DFT results

Q: What does PET-MAD (a learned potential) give for Pb migration along O-Si⁴⁺-O at the Si(001)/SiO2 interface under +4.0% strain (model A, around site 8, Si-O-Si angles 134° and 125°)?
A: The formation energy relative to the atom in crystalline Si is 2.54 eV and the energy change in the hop is -0.627 eV.

Task: estimate the DFT-HSE06 result for O hopping along Si⁰-Si³⁺-NH(for O) at a Si(001)/SiO2 interface, model B (entry 54: Si-Si 2.34 Å, Si-O-Si 153°) at +2.0% strain.
Answer: formation energy relative to the atom in crystalline Si -1.05 eV and energy change in the hop 3.69 eV

Task: estimate the HSE06 (VASP, on a learned potential's structure) result for Si hopping along Si⁰-Ge(for Si²⁺)-O at a Si(110)/SiO2 interface, model D (entry 25: Si-Si 2.35 Å, Si-O-Si 134°).
Answer: formation energy relative to the atom in crystalline Si 2.55 eV and energy change in the hop 0.101 eV

Q: What does PET-MAD (a learned potential) give for silicon moving by the Si(0)-Si(2+)-O route at the boundary of SiO2 with (110)-oriented silicon (entry 25 of model D, Si-Si length 2.35 Å, Si-O-Si angle 134 deg) at a strain of -4.0%?
A: The formation energy relative to the atom in crystalline Si is 2.52 eV and the migration barrier is 1.58 eV.

Task: estimate the PET-MAD (a learned potential) result for B migration along O-Si⁴⁺-O at the Si(111)/SiO2 interface under +6.0% strain (model A, around site 6, Si-O-Si angles 130° and 120°).
Answer: formation energy relative to the atom in crystalline Si 2.14 eV and energy change in the hop 0.267 eV

Q: What does PET-MAD (a learned potential) give for C migration along Si¹⁺–O–Si⁴⁺ at the Si(110)/SiO2 interface (model A, crossing 28, Si–O–Si angle 150°)?
A: The formation energy relative to the atom in crystalline Si is 3.01 eV and the energy change in the hop is 0.0562 eV.

Task: estimate the DFT-HSE06 result for Li migration along O-Si⁴⁺-O at the Si(001)/SiO2 interface under -1.5% strain (model B, around site 30, Si-O-Si angles 153° and 157°).
Answer: formation energy relative to the atom in crystalline Si -0.556 eV, energy change in the hop -0.276 eV and migration barrier 0.0463 eV

Q: What does PET-MAD (a learned potential) give for the Si⁴⁺–O–Si⁴⁺ diffusion path of sulfur across site 31 (Si–O–Si = 142°) in a-SiO2 structure A?
A: The formation energy relative to the atom in crystalline Si is 1.87 eV and the energy change in the hop is -0.0853 eV.

Task: estimate the PET-MAD (a learned potential) result for Si hopping along C(for Si²⁺)-NH(for O)-Si⁴⁺ at a Si(001)/SiO2 interface, model A (across 19: Si-O-Si 144°) at +2.0% strain.
Answer: formation energy relative to the atom in crystalline Si 1.59 eV and energy change in the hop 1.68 eV

Task: estimate the PET-MAD (a learned potential) result for Ge hopping along C(for Si²⁺)-O-Si²⁺ at a Si(001)/SiO2 interface, model A (across 7: Si-O-Si 138°) at -6.0% strain.
Answer: formation energy relative to the atom in crystalline Si 1.47 eV and energy change in the hop 1.57 eV

Q: What does DFT-HSE06 give for the jump of Pt along the O-Si⁴⁺-O unit around site 18 (Si-O-Si bond angles of 137° and 153°) in Si(110)-SiO2 interface model G at a strain of -0.1%?
A: The formation energy relative to the atom in crystalline Si is 2.24 eV, the energy change in the hop is 1.48 eV and the migration barrier is 2.86 eV.

Task: estimate the PET-MAD (a learned potential) result for P hopping along O-Si⁴⁺-O at a Si(110)/SiO2 interface, model C (around 28: Si-O-Si 142° and 130°) at +2.4% strain.
Answer: formation energy relative to the atom in crystalline Si 5.06 eV and energy change in the hop -1.30 eV

Q: What does PET-MAD (a learned potential) give for Ge hopping along O-Si⁴⁺-O at a Si(110)/SiO2 interface, model A (around 1: Si-O-Si 125° and 138°)?
A: The formation energy relative to the atom in crystalline Si is 4.14 eV and the energy change in the hop is 0.454 eV.

Q: What does PET-MAD (a learned potential) give for S migration along O–Si⁴⁺–CH2 (CH2 in place of O) in amorphous SiO2 (model E, around 101, Si–O–Si bond angles of 136° and 126°)?
A: The formation energy relative to the atom in crystalline Si is 1.75 eV and the migration barrier is 2.28 eV.

Q: What does r²SCAN (CP2K, on a learned potential's structure, mesh: 2) give for Si hopping along Si²⁺-S(for O)-Si⁴⁺ at a Si(001)/SiO2 interface, model A (across 19: Si-O-Si 144°)?
A: The formation energy relative to the atom in crystalline Si is 3.75 eV and the energy change in the hop is 0.215 eV.

Q: What does PET-MAD (a learned potential) give for across-type hop 12 of one Si atom along Si²⁺–O–C at the Si(110)–SiO2 boundary (model D, 134° Si–O–Si bridge with its Si³⁺ replaced by C)?
A: The formation energy relative to the atom in crystalline Si is 2.61 eV and the energy change in the hop is -1.07 eV.